Computed values

Q: What does HISS give for layered lithium niobite?
A: The calculated widest gap in the density of states around EF is 3.120 eV and the calculated occupied-unoccupied gap is 2.748 eV.

Q: What does B3LYP give for a S atom occupying a Te lattice site (next to 2 Pb and 4 Sn) in monoclinic PbSnSeTe (P2/m) (6.25% S)?
A: The calculated widest gap in the density of states around EF is 0.966 eV and the calculated occupied-unoccupied gap is 0.966 eV.